one adsorbed hafnium atom on a dimerized Si(100)-(2×1) surface whose dimer atoms each carry a single chlorine atom; r²SCAN+rVV10 (remark: probably depends on the cell's size); d_min(adatom–Si) at the saddle point of the lowest-energy hopping path: 2.61 Å; z_TS − z_top(clean) for the lowest-barrier hop: -1.83 Å; adatom spin moment magnitude (Hirshfeld) at the lowest-barrier hopping saddle point: 0.01 μB